DFT results

1. Mg<sub>14</sub>GaBi in P-6m2, no. 187: r²SCAN calculated VBM–CBM gap 0.00 eV
2. Pb2ZnO2Cl2 in C2/m: HSE calculated VBM–CBM gap 3.53 eV
3. CsUIrO<sub>6</sub> in Imma, no. 74: HSE calculated VBM–CBM gap 1.14 eV
4. Ca(HF)(AsF<sub>6</sub>)<sub>2</sub> in P2<sub>1</sub>/c, no. 14: HSE calculated VBM–CBM gap 8.05 eV